Computed values

| Formula | Space group | Theory | Result |
|---|---|---|---|
| hexagonal Y2MgCrC2N2 | No. 194 | GGA-PBEsol | density ρ 5.21 g/cm^3; formation energy with respect to competing phases 187 meV atom⁻¹; density of states at the Fermi level 0.12 per eV per atom |
| monoclinic MoMn3As3 | No. 12 | r2SCAN+rVV10 | density ρ 7.12 g/cm^3; formation energy with respect to competing phases 25 meV atom⁻¹; cohesive energy per atom 4.03 eV/atom; density of states at the Fermi level 0.41 per eV per atom |
| tetragonal LaVS4 | No. 142 | r2SCAN+rVV10 | density ρ 3.48 g/cm^3; formation energy with respect to competing phases 64 meV atom⁻¹; cohesive energy per atom 5.14 eV/atom |
| orthorhombic Mo2Mn4Al3C3 | No. 63 | r²SCAN | density ρ 6.12 g/cm^3; formation energy with respect to competing phases 68 meV atom⁻¹; cohesive energy per atom 4.98 eV/atom; density of states at the Fermi level 0.55 per eV per atom |